- amorphous indium zinc oxide with an atomic In:Zn ratio of 1:2, Zn atom (neighbours O at 1.88, 1.90 and 1.97 Å; H at 1.66 Å; nearest metal Zn at 2.77 Å; 1.66 Å from the defect) at interstitial H (charge 0; as H on metal; nearest metals Zn at 1.7 Å, In at 2.2 Å, Zn at 2.3 Å, Zn at 2.7 Å and In at 3.2 Å): LAK on r2SCAN geometries (remark: a learned potential made the glass; the structure isn't a minimum in HSE06; the isotropic part lacks core polarization; this form is never the stable one in HSE06) isotropic ⁶⁷Zn hyperfine coupling -56.1 MHz, principal ⁶⁷Zn hyperfine value (smallest in size) -32.4 MHz, principal ⁶⁷Zn hyperfine value (middle in size) -60.0 MHz, principal ⁶⁷Zn hyperfine value (largest in size) -76.1 MHz
- amorphous InGaZnO_x (In/Ga/Zn molar ratio 2/3/1), Zn atom (neighbours O at 1.99, 2.04, 2.08, 2.10 and 2.11 Å; H at 1.85 Å; nearest metal Ga at 2.98 Å; 1.85 Å from the defect) at interstitial H (charge 0; as H on metal; nearest metals Zn at 1.9 Å, Zn at 1.9 Å, In at 2.8 Å, In at 3.0 Å and Ga at 3.2 Å): HSE06 on r2SCAN geometries (remark: a learned potential made the glass; the isotropic part lacks core polarization; this form is never the stable one in HSE06) isotropic ⁶⁷Zn hyperfine coupling -44.8 MHz, principal ⁶⁷Zn hyperfine value (smallest in size) -27.7 MHz, principal ⁶⁷Zn hyperfine value (middle in size) -52.9 MHz, principal ⁶⁷Zn hyperfine value (largest in size) -53.8 MHz
- amorphous gallium zinc oxide with an atomic Ga:Zn ratio of 2:1, Zn atom (neighbours O at 1.96, 1.99, 2.08 and 2.32 Å; nearest metal Ga at 2.78 Å; 1.64 Å from the defect) at an O vacancy (charge +1; the missing O was bonded to 2 Ga and 1 Zn; nearest metals Zn at 1.6 Å, Ga at 1.7 Å, Ga at 2.7 Å, Ga at 3.2 Å and Ga at 3.5 Å): r2SCAN (remark: not checked against measurements; a learned potential made the glass; the isotropic part lacks core polarization; this form is never the stable one in HSE06) isotropic ⁶⁷Zn hyperfine coupling 127 MHz, principal ⁶⁷Zn hyperfine value (smallest in size) 118 MHz, principal ⁶⁷Zn hyperfine value (middle in size) 119 MHz, principal ⁶⁷Zn hyperfine value (largest in size) 143 MHz
- amorphous In-Ga-Zn oxide (In:Ga:Zn = 1:2:1), Zn atom (neighbours O at 1.89, 1.92, 1.99 and 2.15 Å; nearest metal In at 2.92 Å; 4.43 Å from the defect) at interstitial H (charge 0; as H on metal; nearest metals Zn at 1.7 Å, Ga at 2.5 Å, Ga at 2.8 Å, Ga at 2.9 Å and In at 2.9 Å): LAK on r2SCAN geometries (remark: a learned potential made the glass; the isotropic part lacks core polarization; this form is never the stable one in HSE06) isotropic ⁶⁷Zn hyperfine coupling -5.1 MHz, principal ⁶⁷Zn hyperfine value (smallest in size) -3.1 MHz, principal ⁶⁷Zn hyperfine value (middle in size) -5.6 MHz, principal ⁶⁷Zn hyperfine value (largest in size) -6.5 MHz
- low-density a-InGaZnO4 model with ρ = 5.24 g·cm⁻³, Zn atom (neighbours O at 1.89, 1.92 and 1.92 Å; H at 1.68 Å; nearest metal Ga at 2.82 Å; 1.68 Å from the defect) at an O vacancy holding two H (charge +1; as two H on metals; the missing O was bonded to 2 In and 2 Zn; nearest metals In at 2.0 Å, In at 2.2 Å, Zn at 2.2 Å, Zn at 2.3 Å and Ga at 3.4 Å): r2SCAN (remark: a learned potential made the glass; the isotropic part lacks core polarization; this form is never the stable one in HSE06) isotropic ⁶⁷Zn hyperfine coupling -42.1 MHz, principal ⁶⁷Zn hyperfine value (smallest in size) -26.3 MHz, principal ⁶⁷Zn hyperfine value (middle in size) -36.7 MHz, principal ⁶⁷Zn hyperfine value (largest in size) -63.4 MHz
- amorphous indium zinc oxide with an atomic In:Zn ratio of 1:5, Zn atom (neighbours O at 1.92, 1.93, 1.99 and 2.00 Å; H at 2.12 Å; nearest metal Zn at 2.69 Å; 2.12 Å from the defect) at interstitial H (charge 0; as H on metal; nearest metals Zn at 1.7 Å, Zn at 1.8 Å, Zn at 2.1 Å, Zn at 3.0 Å and Zn at 3.1 Å): HSE06 on r2SCAN geometries (remark: a learned potential made the glass; the structure isn't a minimum in HSE06; the isotropic part lacks core polarization; this form is never the stable one in HSE06) isotropic ⁶⁷Zn hyperfine coupling -28.3 MHz, principal ⁶⁷Zn hyperfine value (smallest in size) -23.5 MHz, principal ⁶⁷Zn hyperfine value (middle in size) -28.0 MHz, principal ⁶⁷Zn hyperfine value (largest in size) -33.5 MHz
- amorphous In-Zn oxide (In:Zn = 1:3), Zn atom (neighbours O at 1.92, 1.96, 1.99 and 2.04 Å; nearest metal Zn at 2.62 Å; 2.15 Å from the defect) at an O vacancy (charge +1; the missing O was bonded to 1 In and 3 Zn; nearest metals In at 1.9 Å, Zn at 2.2 Å, Zn at 2.5 Å, Zn at 2.5 Å and In at 3.3 Å): r2SCAN (remark: not checked against measurements; a learned potential made the glass; it may ionize in a larger cell; the isotropic part lacks core polarization; this form is never the stable one in HSE06) isotropic ⁶⁷Zn hyperfine coupling 10.7 MHz, principal ⁶⁷Zn hyperfine value (smallest in size) 7.8 MHz, principal ⁶⁷Zn hyperfine value (middle in size) 11.2 MHz, principal ⁶⁷Zn hyperfine value (largest in size) 13.1 MHz
- amorphous gallium zinc oxide with an atomic Ga:Zn ratio of 1:5, Zn atom (neighbours O at 1.93, 1.94 and 2.00 Å; nearest metal Zn at 2.88 Å; 1.99 Å from the defect) at an O vacancy holding one H (charge 0; as H on metal; the missing O was bonded to 1 Ga and 3 Zn; nearest metals Ga at 1.7 Å, Zn at 2.0 Å, Zn at 2.0 Å, Zn at 2.2 Å and Zn at 3.1 Å): HSE06 on r2SCAN geometries (remark: not checked against measurements; a learned potential made the glass; the isotropic part lacks core polarization; this form is never the stable one in HSE06) isotropic ⁶⁷Zn hyperfine coupling 104 MHz, principal ⁶⁷Zn hyperfine value (smallest in size) 94.0 MHz, principal ⁶⁷Zn hyperfine value (middle in size) 97.0 MHz, principal ⁶⁷Zn hyperfine value (largest in size) 120 MHz
- amorphous Ga-Zn oxide (Ga:Zn = 1:1), Zn atom (neighbours O at 1.91, 1.96, 2.06 and 2.07 Å; nearest metal Zn at 2.64 Å; 4.39 Å from the defect) at an O vacancy holding one H (charge 0; as H on metal; the missing O was bonded to 2 Ga and 2 Zn; nearest metals Ga at 1.6 Å, Ga at 1.7 Å, Zn at 2.1 Å, Zn at 2.4 Å and Zn at 2.9 Å): LAK on r2SCAN geometries (remark: not checked against measurements; a learned potential made the glass; the isotropic part lacks core polarization; this form is never the stable one in HSE06) isotropic ⁶⁷Zn hyperfine coupling 27.1 MHz, principal ⁶⁷Zn hyperfine value (smallest in size) 26.3 MHz, principal ⁶⁷Zn hyperfine value (middle in size) 26.3 MHz, principal ⁶⁷Zn hyperfine value (largest in size) 28.7 MHz
- amorphous InGaZnO_x (In/Ga/Zn molar ratio 1/1/4), Zn atom (neighbours O at 1.90, 1.92 and 1.94 Å; nearest metal Zn at 2.91 Å; 2.16 Å from the defect) at an O vacancy (charge +1; the missing O was bonded to 1 In, 1 Ga and 1 Zn; nearest metals In at 1.9 Å, Zn at 2.2 Å, Ga at 2.8 Å, Zn at 3.1 Å and Zn at 3.3 Å): LAK on r2SCAN geometries (remark: not checked against measurements; a learned potential made the glass; it may ionize in a larger cell; the isotropic part lacks core polarization; this form is never the stable one in HSE06) isotropic ⁶⁷Zn hyperfine coupling 25.1 MHz, principal ⁶⁷Zn hyperfine value (smallest in size) 22.6 MHz, principal ⁶⁷Zn hyperfine value (middle in size) 24.1 MHz, principal ⁶⁷Zn hyperfine value (largest in size) 28.7 MHz
- amorphous InGaZnO_x (In/Ga/Zn molar ratio 1/1/2), Zn atom (neighbours O at 1.89, 1.92 and 1.97 Å; nearest metal Zn at 2.69 Å; 2.05 Å from the defect) at an O vacancy holding one H (charge 0; as H on metal; the missing O was bonded to 2 In and 2 Zn; nearest metals In at 1.9 Å, Zn at 2.0 Å, Zn at 2.2 Å, In at 2.7 Å and Zn at 3.5 Å): LAK on r2SCAN geometries (remark: not checked against measurements; a learned potential made the glass; the isotropic part lacks core polarization; this form is never the stable one in HSE06) isotropic ⁶⁷Zn hyperfine coupling -17.7 MHz, principal ⁶⁷Zn hyperfine value (smallest in size) -10.9 MHz, principal ⁶⁷Zn hyperfine value (middle in size) -19.5 MHz, principal ⁶⁷Zn hyperfine value (largest in size) -22.7 MHz
- amorphous InGaZnO_x (In/Ga/Zn molar ratio 1/3/6), Zn atom (neighbours O at 1.93, 1.98, 2.07 and 2.09 Å; H at 1.83 Å; nearest metal Ga at 2.84 Å; 1.83 Å from the defect) at interstitial H (charge 0; as H on metal; nearest metals Zn at 1.8 Å, Zn at 1.8 Å, Ga at 2.9 Å, Ga at 2.9 Å and Zn at 3.2 Å): HSE06 on r2SCAN geometries (remark: a learned potential made the glass; the structure isn't a minimum in HSE06; the isotropic part lacks core polarization; this form is never the stable one in HSE06) isotropic ⁶⁷Zn hyperfine coupling -46.9 MHz, principal ⁶⁷Zn hyperfine value (smallest in size) -35.9 MHz, principal ⁶⁷Zn hyperfine value (middle in size) -49.6 MHz, principal ⁶⁷Zn hyperfine value (largest in size) -55.3 MHz